indium nitride InN, (110)-cut slab, ~11 Å thick, outermost In replaced by Al; PBE; E_vac − E_CBM: 4.89 eV
scandium nickel tin telluride Sc2Ni2SnTe (R3m), (11-20) slab, d_slab = 4.3 Å; PBEsol; E_vac − E_CBM: 3.59 eV